Calculated properties

1. aluminium nitride, Mg_Al–H_i complex, charge -1, spin 1/2, about Cs symmetry, nucleus: Mg with 4 N at 2.02 to 2.05 Å, part of the defect, 2.32 Å from the atom with the most spin: DD-PBE0 on HSE06 geometries (remark: this charge is never the stable one) e²qQ/h for ²⁵Mg 2.30 MHz, N↑ − N↓ in the atom's Voronoi cell -0.002 electrons
2. MgO in Fm-3m, Li on Mg's site, charge 0, spin 1/2, about C4v symmetry, nucleus: Mg with 6 O at 2.01 to 2.21 Å, 2.21 Å from the atom with the most spin: DD-PBE0 on HSE06 geometries (remark: HSE06, which gave the structure, may spread the hole too far) e²qQ/h for ²⁵Mg 6.22 MHz, N↑ − N↓ in the atom's Voronoi cell 0.006 electrons